Compound & Space group & Method & Result \\
\hline
hexagonal Ba$_2$AgCuBi$_2$ & P-6m2 & r2SCAN & lowest optical-branch frequency at the BZ center (negative for an imaginary mode) 44.69 1/cm \\
rhombohedral Ti$_2$InN & R3m & PBEsol & mean density of states in a window of roughly ±0.2 eV centred on E$_F$ 0.569 states/eV per atom; average Fermi velocity 2.647 10⁵ m/s \\
trigonal W$_2$Se$_3$Te & P3m1 & evGW0@r2SCAN & calculated bandgap energy 1.3 eV \\
orthorhombic Lu$_2$SSe$_2$ & Immm & r2SCAN & mean atomic volume 26 Å3/atom \\